Computed values

At the anisotropic Eliashberg theory in r2SCAN level, HfSn2 (P6222) shows an anisotropic Eliashberg Tc (r2SCAN) of 0.0 K.